Simulation summary

We ran r2SCAN on LaNiRhGa2 [P4/nmm] and found that its formation energy from the elements is -0.70 eV per atom. We ran r²SCAN+U on Sr2YMoO6 double perovskite and found that its B0 is 144 GPa. When LiTiO2 [P-1] is calculated with r²SCAN+U, the elastic constant C45 is 9.3 GPa, the elastic constant C46 is -3.8 GPa and the elastic constant C56 is -22.7 GPa. When C20H42S2 [P-1] is calculated with r²SCAN + spin-orbit coupling, the spin splitting ΔEVB is 0.00 meV, the valence-band spin-splitting strength αv is 0.00 eV Å, the conduction-band spin splitting is 0.00 meV and the CB spin-splitting coefficient α is 0.00 eV Å.